## diamond-cubic Ge, H_{i}–F_{i} center, at the experimental lattice parameters, charge state 0
r²SCAN results
mean Bader charge per atom for 3 Ge atoms lying 5.8 Å from the defect center: -0.02 e